compound	symmetry	method	volume [A^3/atom]
InS<sub>6</sub>Sr<sub>2</sub>V	#25	PET-OMat-S (machine-learned potential)	25.2